DFT results

La4LuSc3O12 [P-1]; mBJ; hole mass (harmonic mean over directions) 1.764 m_e
HfTe₂ [#164], -1.5% uniaxial strain parallel to [1-100]; LDA+SOC; density of states within about 0.2 eV of the Fermi level 0.325 states/eV per atom; mean Fermi velocity 5.210 10⁵ m/s